Calculated properties

crystal, system, functional, remark, Se 3d core-electron binding energy shift (ΔCEBE) relative to the pristine lattice [eV]
2H-WSe₂, "point defect Nb_{W}, 2H polytype, at the measured lattice, charge -1, atom: Se with 2 W at 2.53 Å and 1 Nb at 2.56 Å, 2.6 Å from the defect", PBEsol ΔSCF on r2SCAN geometries, "such values missed their lab check, which had only other elements", -0.61